- ordered RbI0.75Cl0.25 (Cmmm, no. 65): r²SCAN+rVV10 shifted to the HSE06 gap photon energy hν at the 1 per micron onset of direct absorption 4.92 eV, calculated optical absorption onset relative to Eg 0.11 eV, photon energy hν at the 10 per micron onset of direct absorption 5.90 eV, direct optical absorption coefficient α at λ = 589 nm 0.00 per μm, theoretical maximum power conversion efficiency of a 0.5 μm thick solar cell from direct absorption 0.0 %